Computed values

PBEsol gives the A-type step on the (111) surface of nickel disilicide (CaF2 structure type, without reconstruction, one-layer-tall step) (remark: the same calculation in r2SCAN+rVV10 missed its lab check; not converged with the slab's thickness or the k-mesh) a step line energy normalized to that of the B step (close-packed, triangular microfacet) of 1.97.
B3LYP-D4/C-PCM with no outer waters predicts that the aqueous [Ru(CH$_{2}$N$_{5}$)(CH$_{3}$N$_{5}$)(OH)$_{2}$(H$_{2}$O)$_{2}$] complex (octahedral, doublet, ligand bound by 2 ring N, protonated at ring N; ligand, in any protonation state: 5-aminotetrazolate) has a d(O–H) of the most positively charged hydrogen of 0.972 Å, a zero point energy E$_{ZP}$ of 518.8 kJ/mol and a number of atoms coordinated to Ru of 6.
DD-r²SCAN predicts that a native carbon interstitial next to vanadium incorporated on the silicon sublattice in 4H-carborundum (most favourable atomic arrangement for each defect charge) (remark: not checked against measurements) has a V$_{rel}$ (q = -1, E$_{F}$ = VBM) of 13.9 Å3, a defect relaxation volume in charge state -1 at E$_{F}$ = E$_{CBM}$ of 13.4 Å3, a change in formation energy per unit tensile biaxial strain in the (001) plane for charge state -1 with the Fermi level at the valence band maximum of -168 meV/% and a slope of defect formation energy vs. tensile strain, uniaxial stress along [100], charge -1, Fermi level at the valence band edge of -67 meV/%.
r²SCAN+rVV10 predicts that Mg-Zr co-doped h-BN-like GaN (16.7% Mg, 16.7% Zr of cation sites), constrained to be planar (lattice-matched in plane to wurtzite (0001), biaxially strained by -2%, one SQS supercell (Ga$_{32}$Mg$_{8}$Zr$_{8}$N$_{48}$)) has an effective coordination number of Ga of 3.1, an average bond length l$_{av}$ of Ga of 1.836 Å, an effective coordination number of Mg of 3.4, an average bond length l$_{av}$ of Mg of 1.956 Å, an effective coordination number of Zr of 3.9 and an average bond length l$_{av}$ of Zr of 2.023 Å.
r²SCAN on r²SCAN+rVV10 geometries gives an N atom (in H6NSi2; bonded to 2 Si, and to Ti of the surface) of the adsorbed product of the step SiH3(NSi2H6) → SiH3* + NSi2H6* on clean (100)-oriented TiN surface (surface concentration Γ = 0.86 nm⁻²) (remark: the program warned about the relaxation's electronic state; the product may have lower forms) an initial-state Bader charge of N (no core hole) of -2.16 e, a Bader charge of N with the core hole (hole charge included) of -1.67 e and a screening electrons gained by the adsorbate with the core hole (Bader count, which overstates charge transfer) of 0.46.
r²SCAN on r²SCAN+rVV10 geometries predicts that intact adsorbed Zr(NMe2)4 on Si(100)-(2×1) slab with one NH$_{2}$ at the same end of every dimer in a row and one H at the opposite end (surface concentration Γ = 0.85 nm⁻²) has a vacuum-level shift upon adsorption (vs. the adsorbate-free surface) of 0.23 eV.
transition-state theory on r²SCAN+rVV10 gives the etch step *TiF2 + HCl(g) → *TiF2-Cl + H (on 1 O) (HCl splitting its H-Cl bond) on fluorinated anatase TiO$_{2}$(101) with terminal F at 5.2 per nm² and bridging F at 5.2 per nm² (1.16 nm² surface cell) (remark: not checked against measurements) a log10(r/s⁻¹) for barrier crossing per vacant site from the gas at 1 Torr and 25 °C of -16.9, a log10(r/s⁻¹) for barrier crossing per vacant site from the gas at 1 Torr and 250 °C of -8.7, a log10(r/s⁻¹) for barrier crossing per vacant site from the gas at 1 Torr and 600 °C of -4.2, a base-10 logarithm of the first-order rate constant in s⁻¹ for reaction of the adsorbed reactant at 25 °C of -11.2 and a base-10 logarithm of the first-order rate constant in s⁻¹ for reaction of the adsorbed reactant at 250 °C of -1.9.
PBEsol gives the band of the antisymmetric deformation of CH3 bonded to Si (mixed with the umbrella of CH3 bonded to N; 7 modes per cell) at the reacting site before the step SiMe3* → SiMe2* + Me* (earlier: SiMe3(NMe2) dissociates at its bond to NMe2) on uncovered (111) face of aluminum (cell area 1.1 nm²) (remark: not checked against measurements) an out-of-plane IR intensity per cell of 2.0 km/mol.
PBEsol on HSE06 geometries predicts that Fe on Ga's site next to Sn on Ga's site in wurtzite GaN in P63mc (charge 0, spin 2, about Cs symmetry, nucleus: Fe with 4 N at 2.00 to 2.10 Å, part of the defect and with the most spin) (remark: transition-metal guests' couplings missed their lab check; the orbital term is left out, and may be large) has an A$_{iso}$(⁵⁷Fe) of -10.4 MHz and an anisotropic ⁵⁷Fe hyperfine coupling constant b (A∥ = a + 2b) of 4.55 MHz.
r²SCAN on r²SCAN+rVV10 geometries gives a Ti atom (bonded to 4 O, and to O of the surface) of intact adsorbed Ti(OMe)4 on hydroxylated α-Al2O3(0001), with 15.3 bridging OH per nm² (coverage 0.73 per nm²) (remark: less sure, as electrons probably drifted into a level that the hole pulls down) a Bader charge of Ti with the core hole (hole charge included) of 2.02 e and a screening electrons gained by the adsorbate with the core hole (Bader count, which overstates charge transfer) of 0.30.
r²SCAN+rVV10//rev-vdW-DF2 predicts that Ir(100): BH$_{2}$OC(CF$_{3}$)(CHC(CF$_{3}$)(O))* -> BHOC(CF$_{3}$)(CHC(CF$_{3}$)(O))* + H* (remark: the same calculation in rev-vdW-DF2 missed its lab check; a lower, chelated state may have been missed) has an activation energy (E$_{a}$) relative to the adsorbed reactant state of 0.00 eV.
RPBE gives diffusion of the interstitial C along the coincidence interface of Si-terminated CoSi2(111) with N-terminated WC-type TaN(0001) (7:12 lattice match, 10.9° rotation, strains of -2.2% and -2.2% in TaN) (remark: the same calculation in r2SCAN missed its lab check; an idealized interface; the defect's lowest form includes an antisite, and might come apart; some host atoms leave their sites in the lowest form; a lower structure may exist; the clean interface may be only metastable) a defect segregation energy with respect to bulk CoSi$_{2}$ (negative = bound) of -2.46 eV.
RPBE on r²SCAN+rVV10 geometries gives a shorted capacitor of tetragonal (P4mm) PbZr0.5Ti0.5O3 (001) between Rh-ended RhAl(001) electrodes (17 cation planes thick, ending in (Zr,Ti)O2, ordered alloy, CsCl-type RhAl strained to fit the film, abrupt single-domain model) (remark: not checked against measurements; the electrode is strained by up to 5.2%; carriers spilled into the film in r2SCAN+rVV10, so barriers and fields reflect a pinned band edge, not the interface) an out-of-plane E-field in the film (negative if depolarizing) of -4.0 MV/cm.
r²SCAN+rVV10//rev-vdW-DF2 predicts that CH3CH2CH2 adsorbed on Si-terminated Mo5Si3(110) (remark: the same calculation in rev-vdW-DF2 missed its lab check) has a formation energy referenced to gas-phase CH$_{4}$ and H$_{2}$ of 1.45 eV.
rev-vdW-DF2 gives the band of the Si-O stretch of OH bonded to Si (mixed with the motion of the slab's own bonds; bend of OH bonded to Si; the higher in wavenumber of 2 such; 4 modes per cell) at the reacting site after the step O-H* + MoCl5 → O-MoCl4* + HCl on α-cristobalite SiO2(101) with 4.9 single silanols per nm² (1.6 nm² cell) (remark: such values missed their lab check in r2SCAN+rVV10; the product may have lower forms) an intensity-weighted band center in the harmonic approximation of 953 cm-1.
HSE06 predicts that antimony hopping between interstitial positions in indium monophosphide (path: the lowest for long-range travel, charge +1) (remark: a rival form or path lies close; the same calculation in r2SCAN missed its lab check) has a migration volume ΔV$_{m}$ = ∂E$_{m}$/∂P of -3.3 Å3, a lowest slope of migration energy vs. tensile biaxial strain in the (001) plane among hop orientations of -5 meV/%, a strain derivative of the migration barrier for biaxial strain in the (001) plane (tensile positive), maximum over orientations of 23 meV/%, a min. dE_m/dε over orientations (uniaxial stress ∥ [110], tensile ε > 0) of -64 meV/% and a largest (most positive) strain coefficient of the migration energy among orientations, under uniaxial tension along [110] of 59 meV/%.
RPBE//rev-vdW-DF2 predicts that the splitting of adsorbed CoH(PF$_{3}$)$_{4}$ into adsorbed Co(PF$_{3}$)$_{4}$ and one hydrogen adatom on Si-terminated CoSi$_{2}$(111) with silicon predeposited at an areal density of 16.1 atoms/nm² (surface cell area 1.49 nm²) (remark: no saddle, and the path may rise further; the reactant is unbound in this method, so this means little) has an energy barrier of the proposed pathway from the adsorbed reactant of 0.56 eV.
optB88-vdW//rev-vdW-DF2 predicts that SiH2I2 adsorbed on Ni-terminated δ-Ni2Si(100) (axes b < a < c) precovered with 2.9 PF3 per nm² (1.05 nm² cell) (remark: the same calculation in rev-vdW-DF2 missed its lab check on clean surfaces; the layer rearranges into a higher form than its reference, and a lower one may exist; a pose with a barely broken bond is lower; an adsorbate has partly split; an adsorbed state may be short-lived; it may split as it lands) has an adsorption energy (negative values indicate binding) of -2.26 eV and an E$_{ads}$ − E$_{ads}$(clean surface), positive if weaker of 0.26 eV.
HSE06 ΔSCF on r²SCAN+rVV10 geometries gives a C atom (in C2H6Al; bonded to 3 H and Al; one of 2 alike) of the adsorbed product of the step O-H* + AlMe3 → O-AlMe2* + CH4 on hydroxylated hexagonal (wurtzite) ZnO(10$\bar{1}$0) with terminal OH at 3.0, bridging OH at 3.0 and H$_{2}$O at 3.0 per nm² (surface concentration Γ = 0.75 nm⁻²) (remark: not checked against measurements; the product may have lower forms) a C 1s core-level shift with respect to C bound to 3 H and Al in gaseous TMA of -1.53 eV.
r²SCAN+rVV10 on rescaled PBEsol geometries predicts that the (501) surface of platinum in Fm$\bar{3}$m (off-cut from (100), not reconstructed) (remark: not checked against measurements) has a work function of 5.63 eV. As measured, Pt (Fm-3m) has a work function of 5.7 eV.
HISS + transition-state theory with a kT/h prefactor gives a Ga dangling bond (backed by three As) near the interface of Al2O3 on In0.5Ga0.5As(110) (0.8 Å into the In0.5Ga0.5As from interface 2, the lower (110) face of In0.5Ga0.5As against Al2O3, total charge +1, reaction: Ga-H + H in a bond of the channel → bare Ga + H2) (remark: one path at one site in one model; the bonds that change differ from those named; not checked against measurements) a log10 of the forward rate constant (s⁻¹) from the ZPE-corrected barrier at 125 °C of -0.5, a log10 of the forward rate constant (s⁻¹) from the ZPE-corrected barrier at 400 °C of 5.2, a log10 of the ZPE-corrected reverse rate constant in s⁻¹ at 125 °C of -3.1 and a log10 of the ZPE-corrected reverse rate constant in s⁻¹ at 400 °C of 3.7.
r²SCAN+rVV10 predicts that the etch step *Y + *OH + HF(g) → *Y-F + H2O(g) (HF turning OH into H2O; once the site has reacted with 1 HF) on bare bixbyite Y2O3(111) (1.94 nm² cell) (remark: charges from the smooth valence density) has a QTAIM charge of the reacting O atom in the transition state of -1.38 e, a QTAIM charge of the reacting F atom in the transition state of -0.82 e and a QTAIM charge of the reacting H atom in the transition state of 0.73 e.
HSE06 (partly with r²SCAN force constants) + T-matrix and Boltzmann transport gives zirconium incorporated on the magnesium sublattice ($\mathrm{Zr_{Mg}}$) in magnesium monoxide (charge state +1, 1 unpaired electron, free-carrier scattering neglected, defect concentration 1 × 10²⁰ cm⁻³) (remark: the same calculation in r2SCAN missed its lab check on dopants that give free carriers; leaves out scattering by the defect's spin or reorientation) a lattice thermal conductivity at 300 K with defect scattering from the mass difference only of 45.4 W m⁻¹ K⁻¹.
r2SCAN gives polar orthorhombic (Pca21) ZrO2 with In on 6.25% of the cation sites and compensating vacancies on 1.56% of the O sites ((001) film at +2% biaxial strain, one quasi-random Zr30In2O63 cell, uniform polarization reversal through the tetragonal structure) (remark: not checked against measurements; the tetragonal structure is no minimum here, so the path may pass by others) an energy barrier to polarisation reversal, ΔE$_{b}$ of 28.0 meV per formula unit, an end-point energy difference of the switching path (final minus initial) at fixed dopant arrangement of 2.2 meV per formula unit and a switched charge density along c divided by two (P$_{s}$) of 39.4 μC/cm².
PBEsol + Landauer transport gives the Co-on-Al substitutional defect at a CsCl-type NiAl Σ5 (210)[001] symmetric tilt CSL boundary (1.36 solute atoms/nm²) (remark: the same calculation in r2SCAN missed its lab check on pure metals' clean boundaries; what a magnetic solute adds depends strongly on the functional; the functionals differ on the solute's moment; may not be converged) a solute contribution to the specific grain boundary resistance of 0.109 fΩ m², a specific resistance of 0.892 fΩ m², an average probability of electron reflection of 47.7 % and a Landauer conductance divided by cross-sectional area of 0.5349 ×10¹⁵ S/m².
harmonic transition-state theory on r²SCAN+rVV10//rev-vdW-DF2 predicts that the reaction W((CH3)3CN)2(N(CH3)2)2* → W((CH3)3CN)2(N(CH3)2)* + N(CH3)2* on Si-terminated tetragonal WSi2(112) (remark: the same calculation in rev-vdW-DF2 missed its lab check on barriers; the saddle has no imaginary mode on a rigid slab; the surface itself rearranges; the barrier may be too low, as DFT didn't follow the whole path) has a log10 k$_{fwd}$ (s⁻¹) at 200 °C of 9.1, a log10 k$_{fwd}$ (s⁻¹) at 300 °C of 9.8, a log10 k$_{fwd}$ (s⁻¹) at 400 °C of 10.4 and a log10 of the site-normalized backward rate constant in s⁻¹ at unit coverages, 300 °C of -2.1.
r²SCAN ΔSCF on r²SCAN+rVV10 geometries gives a surface In atom (bonded to 5 O, and to Cl of the adsorbate; 0.8 Å below the adsorbate-free surface's top heavy atom; one of 2 alike) beside reacted SiHCl3 (split into Cl2HSi (on O) and Cl (on In)) on (111)-oriented bixbyite In$_{2}$O$_{3}$ with a bare surface (surface concentration Γ = 0.56 nm⁻²) (remark: its lab check passed, but had no case like this; other products may be lower) an In 3d5/2 binding energy shift relative to the substrate peak of -0.02 eV, an initial-state contribution to the In 3d5/2 core-level shift relative to the substrate peak of -0.14 eV and a final-state component of the In 3d5/2 CLS (referenced to the substrate line) of 0.12 eV.
r²SCAN+rVV10 gives a free-standing (101) film of 5 cation layers cut from tetragonal (P42/nmc) HfO2 (indexed on a 3.6 × 3.6 × 5.2 Å cell, with 4 × (O added as a peroxide) on each face per 45 Å² cell) (remark: not checked against measurements; it may have no barrier to the lower form; only metastable) a mean metal–ligand bond distance ⟨d⟩ in metal layer 1 numbered from the surface and averaged over the two faces of 2.141 Å, a mean metal–ligand bond distance ⟨d⟩ in metal layer 2 numbered from the surface and averaged over the two faces of 2.142 Å and a mean metal–ligand bond distance ⟨d⟩ in metal layer 3 numbered from the surface and averaged over the two faces of 2.145 Å.
r2SCAN gives a Zn atom (bonded to 4 O; 2.99 Å from the defect) at interstitial H (charge -1; as H on metal; nearest metals In at 1.8 Å, Zn at 1.8 Å, Zn at 2.8 Å, Zn at 2.9 Å and Zn at 3.0 Å) in amorphous In-Zn oxide (In:Zn = 1:5) (remark: such values missed their lab check; a learned potential made the glass; usually not the lowest form at this charge) a ⁶⁷Zn quadrupole coupling C_Q (eQV_zz/h) of 18.9 MHz and a quadrupolar asymmetry parameter η$_{Q}$ of 0.56.
rev-vdW-DF2 predicts that the band of the C-H stretch of CH2 bonded to C and N (the higher in wavenumber of 2 such; one mode per cell) at the reacting site after the step Hf(NEtMe)4 → Hf(NEtMe)3* + NEtMe* on bare Ge(100), with buckled dimers (p(2×2)) (1.3 nm² cell) (remark: not checked against measurements; the product may have lower forms) has an out-of-plane IR intensity per cell of 1.5 km/mol.
r²SCAN + harmonic transition-state theory gives boron hopping between interstitial positions in vanadium disilicide in P6$_{2}$22 (∥ [001] (fastest axis), P_B$_{2}$H$_{6}$ = P_H$_{2}$ = 1 bar, dilute behavior assumed, formation of compound phases excluded) (remark: not checked against measurements; reaching this path from the most stable site may cost more) a log10 P (permeability in atoms/m/s, T = 100 °C) of -22.0 and a log10 P (permeability in atoms/m/s, T = 400 °C) of 0.2.
r2SCAN gives the N-for-O substitution in amorphous Ga-Zn oxide with 1 Ga to every 1 Zn (site: O, original coordination: 2 Ga (1.85, 1.89 Å) + 2 Zn (2.12, 2.25 Å), Fermi level: CBM, reference states: ½N$_{2}$ and ½O$_{2}$) (remark: a learned potential made the glass; not checked against measurements, and a related check on crystals missed; one site in one model; the holes would rather be in the valence band) a formation energy in charge state +1 of 6.25 eV.